With r2SCAN+rVV10, we obtain for the Na-Pd-Pb compound NaPd2Pb (Fm-3m) a V/N of 18 Å3/atom.

Calculations on La2Co2S5 (R-3m) with r2SCAN+rVV10 yield a magnetic moment per atom of 0.0 μ_B/atom.